Calculated properties

non-crystalline In–Ga–Zn oxide with [In]:[Ga]:[Zn] = 3:1:2, O atom (bonded to 2 In and 1 Ga; 3.62 Å from the defect) at interstitial H (charge -1; as H on metal; nearest metals In at 1.7 Å, Ga at 2.9 Å, In at 3.0 Å, In at 3.4 Å and In at 3.4 Å); HSE06 on r2SCAN geometries (remark: such values missed their lab check; a learned potential made the glass; usually not the lowest form at this charge); NQCC C_Q for ¹⁷O 4.81 MHz
O-vacancy defect in an a-In-Zn-O film composition of In:Zn = 1:1 (atomic), 162-atom sample no. 3; r2SCAN + transition-state theory (remark: a learned potential made the glass; not checked against measurements); E_a of defect diffusion in charge state +2, 100–400 °C 0.75 eV; base-10 logarithm of the diffusivity prefactor D_0 in cm²/s in the +2 charge state, 100–400 °C -3.8
free-standing (110) slab of monoclinic (P21/c) ZrO2 with 8 cation layers, with 2 H2O taken up on each face per 39 Å² cell; PBEsol on r2SCAN+rVV10 geometries (remark: the same calculation in r2SCAN+rVV10 missed its lab check); surface energy (mean of both faces, relative to the crystal and free H2O at 0 K) 0.1 J/m2; adsorption energy per H2O relative to the bare film (negative if favorable) -1.513 eV
amorphous indium-zinc oxide (2:1 In:Zn), In atom (bonded to 6 O; to 5 O without the defect; 2.10 Å from the defect) at an O vacancy (charge +2; the missing O was bonded to 3 In and 1 Zn; nearest metals Zn at 1.9 Å, In at 2.1 Å, In at 2.4 Å, In at 2.9 Å and In at 3.3 Å); HSE06 on r2SCAN geometries (remark: such values missed their lab check, which had only other elements; a learned potential made the glass; includes a lasting rearrangement of the glass); ¹¹⁵In quadrupolar coupling constant C_Q -61 MHz
β-Si3N4(0001) (6.0 NH2/nm², 6.0 NH/nm²), C atom (in C8H10O2Ru; bonded to O and Ru; one of 2 alike) of the adsorbed product of the step Ru(dmbd)(CO)3 → Ru(dmbd)(CO)2* + CO (dmbd = 2,3-dimethylbutadiene), coverage 0.67 per nm²; r2SCAN ΔSCF on r2SCAN+rVV10 geometries (remark: not checked against measurements; the product may have lower forms); core-level C 1s binding-energy shift (relative to C bonded to O and Ru in gaseous Ru(dmbd)(CO)3) -2.55 eV; initial-state part of the C 1s shift (relative to C bonded to O and Ru in gaseous Ru(dmbd)(CO)3) -1.57 eV; final-state (screening) part of the C 1s shift (relative to C bonded to O and Ru in gaseous Ru(dmbd)(CO)3) -0.98 eV
non-crystalline In–Ga–Zn oxide with [In]:[Ga]:[Zn] = 1:1:2, O atom (neighbours Zn at 1.94 Å (which has 3 O), Zn at 1.96 Å (4 O), Zn at 2.11 Å (4 O), Zn at 2.26 Å (4 O); 2.72 Å from the defect) at an O vacancy (charge 0; the missing O was bonded to 1 In, 1 Ga and 2 Zn; nearest metals Ga at 1.7 Å, Zn at 1.7 Å, In at 1.8 Å, Zn at 2.3 Å and In at 3.4 Å); r2SCAN meta-GGA (remark: not checked against measurements; a learned potential made the glass; with the core hole its sign may differ); initial-state chemical shift of the O 1s binding energy from its mean in the defect-free film 0.22 eV; initial-state O 1s core-level binding energy shift relative to the same atom in the defect-free structure 0.25 eV
polar orthorhombic Hf0.5Zr0.5O2 (space group Pca2_1) with 6.25% of the cations replaced by La and 6.25% by P, stress-free, one quasi-random Hf14Zr14La2P2O64 cell, single domain, axis 1 the long one and 3 along the polarization as counted from fluorite; DFT-LDA (remark: not checked against measurements; the polar phase is strongly distorted; a more distorted form of the stress-free polar phase is lower; functionals disagree widely); piezoelectric tensor element e33 -2.12 C/m²
alpha-Al2O3, Mo(i) defect; r2SCAN meta-GGA (remark: the spin is unsure; a lower state may be missing); on-site magnetic moment of Mo in the +1 charge state, integrated over the PAW sphere 0.83 μB
P-for-Si substitution at the (110) twin interface in MnP-type NiSi, one solute atom per 0.68 nm²; r2SCAN meta-GGA (remark: not checked against measurements); minimum segregation energy over all sites, relative to a substitutional site in bulk NiSi (negative if bound) -0.10 eV
bare Cu(111) substrate, ordered monolayer of the alcohol C12H26O (R-OH → RO* + ½ H2, R = dodecyl); rev-vdW-DF2 (remark: not checked against measurements; a small difference, which magnifies errors); reaction energy per additional molecule as coverage goes from 3.64 to 4.55 nm⁻² (negative if favourable) -1.1 eV; reaction energy per additional molecule as coverage goes from 4.55 to 5.21 nm⁻² (negative if favourable) -0.4 eV
monoclinic HfO2 (space group P2_1/c), nearest-neighbor Sc(Hf)–C(O) pair, charge +3, at a 3-fold site of O, C1 symmetry, local vibrational mode: the 2nd highest of 3, an asymmetric O-C-O stretch; r2SCAN meta-GGA (remark: its lab check passed, but had no case like this); ω_harm 1052 cm-1; harmonic vibrational wavenumber after ¹²C → ¹³C isotopic substitution of the defect's C 1027 cm-1; harmonic vibrational frequency with ¹⁸O substituted for ¹⁶O at an O site 1.35 Å from the defect C atom 1034 cm-1
subsurface interstitial O under the Si-terminated CoSi2(111) surface, the most weakly bound atom of an adsorbed layer of 10.1 O atoms/nm² (5 per cell), with the others left on the surface, most stable site up to 2.58 Å deep; r2SCAN+rVV10 on rescaled rev-vdW-DF2 geometries (remark: the same calculation in rev-vdW-DF2 missed its lab check on pure metals; the thin clean slab is slightly more stable with its upper planes slid; the layer reconstructs the surface, and other reconstructions may be lower; metastable, as a structure with a displaced host atom lies over 1 eV lower; reference state: metastable, as a structure with a displaced host atom lies lower); ΔE relative to on-surface O 0.94 eV
wurtzite Al0.75Sc0.25N with As on 2.08% of the anion sites, stress-free, one quasi-random Al36Sc12N47As cell; HSE06 hybrid DFT (remark: the same calculation in r2SCAN+rVV10 missed its lab check); k_t² 14.7 %
low-density amorphous InGaZnO4 (5.53 g/cm³), O atom (bonded to 3 In and 1 Zn; 3.99 Å from the defect) at an O vacancy holding one H (charge +1; as H on metal; the missing O was bonded to 3 Ga and 1 Zn; nearest metals Ga at 2.1 Å, Zn at 2.2 Å, Ga at 2.4 Å, Ga at 2.5 Å and Ga at 3.1 Å); r2SCAN meta-GGA (remark: such values missed their lab check; a learned potential made the glass; the structure isn't a minimum in HSE06); NQCC C_Q for ¹⁷O -2.66 MHz; electric field gradient asymmetry parameter 0.33
non-crystalline In–Ga–Zn oxide with [In]:[Ga]:[Zn] = 4:2:3, O atom (bonded to 1 In, 1 Ga and 2 Zn; 3.68 Å from the defect) at an O vacancy holding one H (charge +1; as H on metal; the missing O was bonded to 3 In and 1 Zn; nearest metals In at 2.1 Å, In at 2.3 Å, Zn at 2.3 Å, In at 2.4 Å and Zn at 3.2 Å); HSE06 on r2SCAN geometries (remark: such values missed their lab check; a learned potential made the glass); NQCC C_Q for ¹⁷O -2.24 MHz
Σ61 (11 1 0)[001] symmetric tilt grain boundary in bcc W; r2SCAN meta-GGA (remark: not checked against measurements); work of separation, W_sep 6.82 J/m2
clean molybdenum (110) surface, reaction [O]* + Mo(CO)6 → [O]Mo(CO)5* + CO at a full inhibitor layer of butanoic acid (bound by nPrCOOH → C4H7O* + O* + ½ H2; 3.9 per nm²), 1.54 nm² cell; rev-vdW-DF2//r2SCAN+rVV10 (remark: not checked against measurements; an unconfirmed saddle); E_TS − E(separated reactants) 1.60 eV; activation energy from the adsorbed state 1.98 eV
amorphous SiO2 with 4.1 OH per nm², reaction [C5H9O2]* + HfCp(NMe2)3 → NMe2* + [C5H9O2]Hf(C5H5)(NMe2)2 (HfCp(NMe2)3 = (cyclopentadienyl)tris(dimethylamido)hafnium) at a full inhibitor layer of pivalic acid (bound by tBuCOOH + OH* → C5H9O2* + H2O; 2.8 per nm²), 1.45 nm² cell, gas at 10 Pa; transition-state theory on r2SCAN+rVV10 (remark: not checked against measurements; a spectator ligand has slipped on or left its metal; one patch of a glass that a learned potential made; the slab has a lower form; with estimated vibrations); log10 of the forward prefactor in s⁻¹ at 250 °C, with the adsorbed state as the initial state 9.1; decadic logarithm of the rate coefficient in s⁻¹ for reaction out of the adsorbed state at 250 °C -14.5
C6H6 overlayer on Ru(0001), 1.02 nm² cell; r2SCAN+rVV10//rev-vdW-DF2 (remark: not checked against measurements); coverage-averaged adsorption energy at 1.0/nm², per adsorbate, negative when stable -2.83 eV; coverage-averaged adsorption energy at 2.0/nm², per adsorbate, negative when stable -2.54 eV; coverage-averaged adsorption energy at 2.9/nm², per adsorbate, negative when stable -2.17 eV
ZB InP, interstitial Ge diffusion, path: the lowest for long-range travel, charge +2; r2SCAN meta-GGA; migration energy 1.29 eV
Co-decorated Σ11 (113)[1-10] STGB of FCC Ir, substituting for Ir, 1.17 solute atoms per nm²; LDA + Landauer transport (remark: the same calculation in r2SCAN missed its lab check on pure metals' clean boundaries; what a magnetic solute adds depends strongly on the functional; may not be converged); solute contribution to the specific grain boundary resistance 0.022 fΩ m²; area-specific resistance 0.298 fΩ m²; mean electron reflection probability 38.1 %; area-normalized Landauer conductance 1.276 ×10¹⁵ S/m²
CNC(CH3)(O)NC* → CH3C(O)NC* + CN* on Rh(111); r2SCAN+rVV10//rev-vdW-DF2 (remark: the same calculation in rev-vdW-DF2 missed its lab check; the slab's lower magnetic state isn't used); intrinsic activation energy of the surface step, from the adsorbed reactant 0.05 eV
90° H-T (head-to-tail) DW with wall plane (011) in Hf0.75Zr0.25O2 (Pca2_1, No. 29), a twin that exchanges b and c, by the operation (a,c,-b), cations ordered with one Zr in each 12-atom cell; HSE06 on r2SCAN+rVV10 geometries (remark: not checked against measurements; the cell's two walls differ); domain wall energy per unit area 563.9 mJ/m²; coherent domain-wall motion barrier per step, with O kept in its cation tetrahedron 119.1 mJ/m²
hexagonal TaN (space group P-6m2), WC-type structure, in compression along [10-10], other stresses relaxed; r2SCAN meta-GGA; interatomic distance of the most elongated Ta-N neighbor pair at 20% strain in compression 2.320 Å
decomposition of chemisorbed or physisorbed PH2 to surface-bound PH and H on Al/Rh-terminated RhAl(110); harmonic transition-state theory on RPBE//rev-vdW-DF2; log10 k_f(200 °C) in s⁻¹ 9.4; log10 k_f(300 °C) in s⁻¹ 10.1; log10 k_f(400 °C) in s⁻¹ 10.6; 300 °C reverse rate constant per site at unit coverages, log10(k/s⁻¹) 10.2
surface step Al(CH3)3* + IrCl(CO)3* → Al(CH3)3Cl* + Ir(CO)3* on the Al/Ir-terminated (110) face of IrAl; optB88-vdW//rev-vdW-DF2 (remark: this method puts whole depositions too far uphill; a bond is so stretched that an adsorbate may be little more than its pieces); ΔE of reaction with adsorbates at infinite separation -0.13 eV
(2×1) Si(001) with H termination everywhere else, band of the Ge-Si stretch of SiH3 bonded to Ge (mixed with the motion of the slab's own bonds; one mode per cell) at the reacting site after the step SiH3Cl(g) → SiH3* + Cl* (at the two atoms of one dimer (bare Ge and bare Ge)), 2.4 nm² cell; DFT (PBEsol) (remark: not checked against measurements; the product may have lower forms); IR band intensity per simulation cell (electric field along the surface normal) 0.1 km/mol
4H-SiC, nearest-neighbor V(C)–V(C) pair, on the quasi-cubic site of C and the quasi-cubic site of C, net spin 1 μB at charge +1 and 0 μB at charge 0; HSE06 hybrid DFT (remark: such values missed their lab check); Franck–Condon relaxation energy in charge state +1 after a vertical transition from charge state 0 0.47 eV; HR factor, q = +1, starting at the q = 0 geometry 9.1; ħΩ (charge +1, +1/0 configuration coordinate) 45 meV; Franck–Condon relaxation energy in charge state 0 after a vertical transition from charge state +1 0.50 eV; HR factor, q = 0, starting at the q = +1 geometry 8.9; ħΩ (charge 0, +1/0 configuration coordinate) 51 meV
gas-phase reaction GeF2(OH)2 → GeF(OH)2 + F; a collision-limit estimate on CCSD(T)//PBE0-D3(BJ) (remark: not checked against measurements); log10 k_∞ (s⁻¹), upper bound, 200 °C -41.8; log10 k_∞ (s⁻¹), upper bound, 300 °C -31.5; log10 k_∞ (s⁻¹), upper bound, 400 °C -24.3
non-crystalline In–Ga–Zn oxide with [In]:[Ga]:[Zn] = 5:1:6, O atom (of a hydroxyl; neighbours Zn at 2.05 Å (which has 4 O), In at 2.10 Å (6 O), In at 2.54 Å (6 O); H at 0.971 Å; 0.97 Å from the defect) at interstitial H (charge +1; as a hydroxyl; nearest metals Zn at 2.2 Å, Zn at 2.5 Å, In at 2.6 Å, In at 2.7 Å and Ga at 2.9 Å), 1 eV broadening, energy scale calibrated to ZnO's measured peak; LAK with a full core hole on r2SCAN geometries (remark: such values missed their lab check; a learned potential made the glass); rising-edge energy at 0.25 Mb in the O K-edge absorption spectrum 533.41 eV; center of mass of the O K-edge XAS spectrum between 528 and 548 eV 538.97 eV; position of the 1st of 2 absorption peaks at the O K edge 535.4 eV; hν at the 2nd of 2 O K-edge absorption maxima 540.3 eV
amorphous indium-gallium oxide (2:1 In:Ga), O atom (bonded to 3 In at 2.02 to 2.14 Å), defect-free, quenched sample 1; r2SCAN with semicore states (remark: such values missed their lab check; a learned potential made the glass); NQCC C_Q for ¹⁷O 3.33 MHz
isolated neutral Ne–Tc diatomic system, lowest electronic state found, relative to the separate atoms; scalar-relativistic CCSD(T) (remark: not checked against measurements); interatomic potential at 1.3 Å 20.03 eV; interatomic potential at 1.4 Å 13.24 eV; interatomic potential at 1.5 Å 8.974 eV; interatomic potential at 1.6 Å 6.344 eV; interatomic potential at 1.8 Å 2.912 eV; interatomic potential at 2 Å 1.468 eV